Simulation summary

compound & case & theory & remark & result \\
\hline
polar Pca2_1 Hf0.5Zr0.5O2(001) slab between the (110) faces of two molybdenum electrodes shorted together & 8 cation planes thick, ordered alloy, bcc Mo strained to fit the film, abrupt single-domain model, polarization counted from cubic fluorite, with 1/2 O added for each outermost cation at its top interface, at the top electrode & PBEsol on r²SCAN+rVV10 geometries & the same calculation in r2SCAN+rVV10 missed its lab check; includes any change in the interface's bonding & electron barrier change ΔΦ_n upon polarization switching (away from the electrode minus toward it) -0.19 eV \\
Pca2_1 Hf0.5Zr0.5O2(111) ferroelectric capacitor with Ir(111) electrodes under short-circuit boundary conditions & 6 cation planes thick, ordered alloy, fcc Ir strained to fit the film, abrupt single-domain model, polarization counted from cubic fluorite, with 1 O added for each outermost cation at its top interface, at the bottom electrode & PBEsol with a finer k-mesh on r²SCAN+rVV10 geometries & the same calculation in r2SCAN+rVV10 missed its lab check; includes any change in the interface's bonding & electron barrier change ΔΦ_n upon polarization switching (away from the electrode minus toward it) -0.12 eV \\
a shorted capacitor of polar (Pca21) Hf0.5Zr0.5O2 (111) between Pt(111) electrodes & 6 cation planes thick, ordered alloy, fcc Pt strained to fit the film, abrupt single-domain model, polarization counted from cubic fluorite, with Si in place of all the outermost cations at its top interface, at the bottom electrode & RPBE on r²SCAN+rVV10 geometries & the same calculation in r2SCAN+rVV10 missed its lab check; an electrode reconstructed; rough, as the potential in the film isn't linear; includes any change in the interface's bonding & electron barrier change ΔΦ_n upon polarization switching (away from the electrode minus toward it) -0.23 eV \\
polar Pca2_1 Hf0.5Zr0.5O2(001) slab between the (110) faces of two tungsten electrodes shorted together & MFM stack with abrupt interfaces, single-domain ordered-alloy FE of 8 cation layers, BCC tungsten strained to the FE lattice, P counted from nonpolar cubic fluorite & TASK on r²SCAN+rVV10 geometries & the same calculation in r2SCAN+rVV10 missed its lab check; includes any change in the interface's bonding & electron barrier change ΔΦ_n upon polarization switching (away from the electrode minus toward it) -0.51 eV \\
wurtzite Al0.67Sc0.33N(0001) capacitor with short-circuited Mo(110) electrodes & 8 cation planes thick, ordered alloy with zigzag chains of the rarer cation, bcc Mo strained to fit the film, single domain, with Y in place of all the outermost cations at its top interface, at the top electrode & RPBE on r²SCAN+rVV10 geometries & the same calculation in r2SCAN+rVV10 missed its lab check; an interface reacted; carriers spilled into the film in r2SCAN+rVV10, so barriers and fields reflect a pinned band edge, not the interface; includes any change in the interface's bonding & electron barrier change ΔΦ_n upon polarization switching (away from the electrode minus toward it) -1.93 eV \\
wurtzite-structured Al0.86B0.14N(0001) thin film with ruthenium (0001) top and bottom electrodes shorted together & single-domain film of 8 cation layers, zigzag-chain ordering of the minority cation, hcp Ru coherently strained to the film & TASK on r²SCAN+rVV10 geometries & the same calculation in r2SCAN+rVV10 missed its lab check; an interface reacted; includes any change in the interface's bonding & electron barrier change ΔΦ_n upon polarization switching (away from the electrode minus toward it) -0.68 eV \\
(001)-oriented polar orthorhombic ZrO2 (space group Pca2_1) between short-circuited titanium-terminated TiN(111) electrodes & 8 cation planes thick, rock-salt TiN strained to fit the film, abrupt single-domain model, polarization counted from cubic fluorite, with 1/2 O removed and 1/2 F added for each outermost cation at its top interface, at the bottom electrode & RPBE on r²SCAN+rVV10 geometries & the same calculation in r2SCAN+rVV10 missed its lab check; a band edge is near the Fermi level in r2SCAN+rVV10, so carriers may spill into the film; electrons in the film probably pin an interface's barrier; includes any change in the interface's bonding & electron barrier change ΔΦ_n upon polarization switching (away from the electrode minus toward it) 0.54 eV \\
(001)-oriented polar orthorhombic Hf0.5Zr0.5O2 (space group Pca2_1) between short-circuited titanium-terminated TiN(111) electrodes & 8 cation planes thick, ordered alloy, rock-salt TiN strained to fit the film, abrupt single-domain model, polarization counted from cubic fluorite, with W in place of the metal of the electrode's first plane at its top interface, at the top electrode & RPBE on r²SCAN+rVV10 geometries & the same calculation in r2SCAN+rVV10 missed its lab check; includes any change in the interface's bonding & electron barrier change ΔΦ_n upon polarization switching (away from the electrode minus toward it) -0.27 eV \\
polar Pca2_1 HfO2(001) slab between the (110) faces of two molybdenum electrodes shorted together & 8 cation planes thick, bcc Mo strained to fit the film, abrupt single-domain model, polarization counted from cubic fluorite, with 1/2 O added for each outermost cation at its top interface, at the bottom electrode & LDA on r²SCAN+rVV10 geometries & the same calculation in r2SCAN+rVV10 missed its lab check; includes any change in the interface's bonding & electron barrier change ΔΦ_n upon polarization switching (away from the electrode minus toward it) -0.51 eV \\
(001)-oriented polar orthorhombic Hf0.5Zr0.5O2 (space group Pca2_1) between short-circuited oxygen-terminated RuO2(100) electrodes & 8 cation planes thick, ordered alloy, rutile RuO2 strained to fit the film, abrupt single-domain model, polarization counted from cubic fluorite, with 1 O removed for each outermost cation at its top interface, at the bottom electrode & r²SCAN+rVV10 & this method missed its lab check; an electrode reconstructed; sensitive to spin; includes any change in the interface's bonding & electron barrier change ΔΦ_n upon polarization switching (away from the electrode minus toward it) 1.73 eV; λ_eff 0.172 angstrom \\
polar Pca2_1 ZrO2(001) slab between the (110) faces of two molybdenum electrodes shorted together & monodomain film of 10 cation layers, body-centered cubic molybdenum strained to match it, abrupt interfaces, cubic fluorite as the nonpolar reference & PBEsol on r²SCAN+rVV10 geometries & the same calculation in r2SCAN+rVV10 missed its lab check; includes any change in the interface's bonding & electron barrier change ΔΦ_n upon polarization switching (away from the electrode minus toward it) 0.03 eV \\
wurtzite Al0.67Sc0.33N(0001) film sandwiched between Ti-terminated TiN(111) electrodes under short-circuit conditions & 8 cation planes thick, ordered alloy with zigzag chains of the rarer cation, rock-salt TiN strained to fit the film, abrupt single-domain model, with Mo in place of the metal of the electrode's first plane at its top interface, at the bottom electrode & PBEsol with a finer k-mesh on r²SCAN+rVV10 geometries & the same calculation in r2SCAN+rVV10 missed its lab check; the electrode is strained by up to 5.6%; an electrode reconstructed; includes any change in the interface's bonding & electron barrier change ΔΦ_n upon polarization switching (away from the electrode minus toward it) -0.92 eV \\
wurtzite AlN(0001) capacitor with short-circuited Pd(001) electrodes & 8-cation-layer film, fcc Pd electrodes strained to the film's lattice, monodomain, sharp interfaces & PBEsol with a finer k-mesh on r²SCAN+rVV10 geometries & the same calculation in r2SCAN+rVV10 missed its lab check; includes any change in the interface's bonding & electron barrier change ΔΦ_n upon polarization switching (away from the electrode minus toward it) 0.44 eV \\
polar Pca2_1 HfO2(001) slab between the (110) faces of two chromium electrodes shorted together & monodomain film of 8 cation layers, body-centered cubic chromium strained to match it, abrupt interfaces, cubic fluorite as the nonpolar reference & PBEsol with a finer k-mesh on r²SCAN+rVV10 geometries & the same calculation in r2SCAN+rVV10 missed its lab check; the electrode is strained by up to 5.4%; sensitive to spin; includes any change in the interface's bonding & electron barrier change ΔΦ_n upon polarization switching (away from the electrode minus toward it) -0.16 eV \\
a shorted capacitor of wurtzite Al0.86B0.14N (0001) between N-ended NbN(111) electrodes & 8 cation planes thick, ordered alloy with zigzag chains of the rarer cation, rock-salt NbN strained to fit the film, single domain & RPBE on r²SCAN+rVV10 geometries & the same calculation in r2SCAN+rVV10 missed its lab check; an electrode reconstructed; an interface reacted; includes any change in the interface's bonding & electron barrier change ΔΦ_n upon polarization switching (away from the electrode minus toward it) 0.94 eV \\